CoAgCu (C2/m) was studied in PBEsol, where its electronic DOS in a window of about ±0.4 eV centered on the Fermi energy equals 0.807 states/eV per atom, its DOS spin polarization near E_F equals -55.22 % and its maximum site-projected spin moment equals 1.623 Bohr magnetons.
A Ge-for-O substitution in YVO4 (yttrium vanadate) (I4_1/amd) (substituted fraction x = 1/24) was studied in PBEsol, where its total magnetization of the cell equals 1.939 Bohr magnetons and its maximum site-projected spin moment equals 0.549 Bohr magnetons.
An Al-for-Sn substitution in TiSnPt2Se8 (P3m1) (substituted fraction x = 1/4) was studied in optB88-vdW, where its electronic DOS in a window of about ±0.4 eV centered on the Fermi energy equals 0.318 states/eV per atom.
Within MS-PBEl, Ca2Pd3Sb2 (C2/m) is found to have an electronic DOS in a window of about ±0.2 eV centered on the Fermi energy of 0.422 states/eV per atom.
Within HSE06, the (111) facet of AuCu3-type UIr3 (4.6 Å thick film) is found to have a calculated energy band gap of 0.0 eV. As measured, bulk UIr3 (AuCu3 type, Pm-3m) has a band gap of 0 eV (a metal, no gap).
A neutral S monovacancy (site 2 of 8) in WTiMo2S8 (P3m1) (calculated in a cell of 36 atoms) was studied in HSEsol+SOC, where its electronic DOS in a window of about ±0.4 eV centered on the Fermi energy equals 0.110 states/eV per atom.
Within r2SCAN, a film, in (110) orientation, of ThSb (thorium monoantimonide) (~11 Å thick, outermost Th replaced by Ce) is found to have an electronic DOS in a window of about ±0.2 eV centered on the Fermi energy of 0.747 states/eV per atom, a DOS spin polarization near E_F of 53.56 % and a maximum site-projected spin moment of 1.155 Bohr magnetons.
Within r2SCAN+rVV10, the (100) facet of Rb2CrCl4 (dirubidium chromium tetrachloride) (I4/mmm) (5.0 Å thick film) (remark: doubtful: it includes the strain energy of another functional's geometry) is found to have a surface energy γ of 0.3 J/m².
Within HLE17, a neutral Pt monovacancy (site 2 of 3) in Yb3Pt4 (R-3) (calculated in a cell of 28 atoms) is found to have an electronic DOS in a window of about ±0.4 eV centered on the Fermi energy of 0.382 states/eV per atom.
The (010) facet of Nb3WMo6 (P2_1/m) (8.9 Å thick film) was studied in PBEsol, where its electronic DOS in a window of about ±0.2 eV centered on the Fermi energy equals 0.803 states/eV per atom.
The (100) surface of Ba2MgBi2 (Cmc21) (9.9 Å film) was studied in MS-PBEl, where its electron affinity χ equals 2.7 eV.
The (10-10) surface of Ni2InGa2 (P-3m1) (11.0 Å film) was studied in WC, where its electronic DOS in a window of about ±0.2 eV centered on the Fermi energy equals 0.468 states/eV per atom.